Simulation summary

| compound | symmetry | case | method | remark | isotropic ¹¹⁵In hyperfine coupling a [MHz] | axial ¹¹⁵In hyperfine coupling b (A∥ = a + 2b) [MHz] |
|---|---|---|---|---|---|---|
| c-In2O3 | - | missing indium atom, charge +1, spin 1, on the In site with 6 O at a mean 2.19 Å, about C1 symmetry, nucleus: In with 6 O at 2.11 to 2.23 Å, 2.18 Å from the atom with the most spin | DD-PBE0 on HSE06 geometries | a lower, rearranged state exists; the state is in doubt; the isotropic part lacks core polarization | -41.8 | -0.96 |
| ZnGaInO4 | P2/m | nitrogen-on-oxygen substitution next to a missing oxygen atom, Ga and Zn ordered in rows, charge 0, spin 1/2, on the O site with 2 Ga and 2 Zn at a mean 1.99 Å and the O site with 2 Ga and 2 Zn at a mean 2.03 Å, about C1 symmetry, nucleus: In with 6 O at 2.16 to 2.24 Å, 4.85 Å from the atom with the most spin | PBEsol on HSE06 geometries | this charge is never the stable one; the isotropic part lacks core polarization | 78.0 | 0.50 |